Calculated properties

Compound  System  Functional  Remark  Initial-state energy relative to the isolated neutral site and gas-phase H2O [eV]  Energy at the top of the minimum-energy path relative to the unreacted neutral site and isolated H2O [eV]  FS energy referenced to the separated reactants, neutral site and gas-phase H2O [eV]
regular Si-O bond adjacent to the HfO2/Si(001) interface  0.4 Å into the Si from interface 1, the upper (001) face of Si against HfO2, total charge 0, reaction: Si-O + H2O → Si-OH + H-O  HISS  one path at one site in one model; the bonds that change differ from those named; not checked against measurements  0.14  1.73  0.87
near-interface O vacancy in polar-face SiO2/4H-SiC interface model 3  0.6 Å into the amorphous SiO2 from interface 2, the C face, (000-1), of 4H-SiC against SiO2, total charge 0, reaction: Si-C + H2O → Si-OH + H-C  RPBE  one path at one site in one model; the bonds that change differ from those named; may include a change elsewhere in the stack; not checked against measurements  0.35  3.44  0.26